Simulation summary

At the PBE level, cesium lead iodide dibromide (CsPbIBr2) [P4/mmm, No. 123] shows an E_form of -1.31 eV/atom.

According to PET-MAD-S 1.6 (machine-learned potential), zinc silicon nitride (ZnSiN2) [R3m, No. 160] has an E_form of -0.69 eV/atom.